Calculated properties

crystal	space group	theory	peak figure of merit with electrons at 600 K for the lattice scaled from 300 K
Sb2TeS2	C2/m	derived from AMSET without the carriers' screening of phonons (r²SCAN's bands fitted to HSE06's, with spin-orbit coupling), and from the phonons' Boltzmann equation (r²SCAN+rVV10)	0.37
Ba3In2P4	C2/c, #15	derived from AMSET without the carriers' screening of phonons (r²SCAN's bands fitted to HSE06's, with spin-orbit coupling), and from the phonons' Boltzmann equation (r²SCAN+rVV10)	0.488
MgZnTe2	P-4m2, #115	derived from AMSET without the carriers' screening of phonons (r²SCAN's bands fitted to HSE06's, with spin-orbit coupling), and from the phonons' Boltzmann equation (r²SCAN+rVV10)	0.067
Cd5OS4	I-4m2, #119	derived from AMSET without the carriers' screening of phonons (r²SCAN's bands fitted to HSE06's, with spin-orbit coupling), and from the phonons' Boltzmann equation (r²SCAN+rVV10)	0.094
chalcopyrite CuAlSe2	I-42d	derived from AMSET without the carriers' screening of phonons (r²SCAN's bands fitted to HSE06's, with spin-orbit coupling), and from the phonons' Boltzmann equation (r²SCAN)	0.139
Ga2TeS2	I41md, #109	derived from AMSET without the carriers' screening of phonons (r²SCAN's bands fitted to HSE06's, with spin-orbit coupling), and from the phonons' Boltzmann equation (r²SCAN+rVV10)	0.421
Al2GeTe	I-42d, #122	derived from AMSET without the carriers' screening of phonons (r²SCAN's bands fitted to HSE06's, with spin-orbit coupling), and from the phonons' Boltzmann equation (r²SCAN+rVV10)	0.158